First-principles data

O vacancy in Ti2SnO6 (P42/mnm) was studied in the study of a defect (r²SCAN, against HSE06's band edges), where its O vacancy formation energy under O-poor conditions with the Fermi level at mid-gap equals -0.32 eV.

V_O in λ-tantalum pentoxide (Pbam, orthorhombic) was studied in the study of a defect (r²SCAN, against HSE06's band edges), where its O vacancy formation energy under O-poor conditions with the Fermi level at mid-gap equals -1.03 eV.

V_O in sodalite-type tetracalcium trialuminate was studied in the study of a defect (r²SCAN, against HSE06's band edges), where its O vacancy formation energy under O-poor conditions with the Fermi level at mid-gap equals -0.43 eV.